compound; case; theory; remark; binding energy (positive if bound) relative to interstitial H 3.2 Å into the amorphous SiO2 (Fermi level at mid-gap of monoclinic HfO2) [eV]
O vacancy with added H near the interface of monoclinic HfO2(001) on amorphous SiO2; in the amorphous SiO2, 0.6 Å away from interface 1; DFT-r2SCAN; "one site in one model; not checked against measurements"; -0.99